Q: What does DFT-HSE06 give for Ti2HfC3 (space group Immm)?
A: The volume is 11 Å3/atom.